DFT results

[r²SCAN+rVV10//rev-vdW-DF2] the reaction Ru(C2H5)* + H* → Ru* + C2H6* on Ru(10-11) (remark: this method puts whole depositions too far uphill): reaction energy (each species adsorbed separately) = 0.68 eV